First-principles data

r²SCAN gives orthorhombic Ir$_6$La$_2$Si$_6$Sr [Fmmm, no. 69] an average nearest-neighbor distance around La (CN = 16) of 3.264 Å.